DFT results

LAK on r2SCAN geometries predicts that a Ga atom (neighbours O at 1.82, 1.85, 1.89 and 1.95 Å; nearest metal Ga at 3.03 Å; 2.82 Å from the defect) at interstitial H (charge 0; as H on metal; nearest metals Zn at 1.7 Å, Ga at 2.2 Å, Zn at 2.8 Å, Ga at 2.8 Å and Ga at 3.0 Å) in amorphous InGaZnO4 (remark: a learned potential made the glass; this form is never the stable one in HSE06) has a s-like net spin within the atom's PAW radius of -0.004 electrons, an atomic p spin population (PAW sphere) of -0.004 electrons and an atomic d spin population ρ_d within the PAW radius of 0.002 electrons.